Calculated properties

According to r2SCAN, a neutral Cr vacancy in CrRh2Sn in I4/mmm (32-atom cell) has a degree of spin polarisation around EF of 9.61 %, a M_tot per cell of 2.946 μ_B and a largest local magnetic moment (spin contribution) of 3.176 μ_B.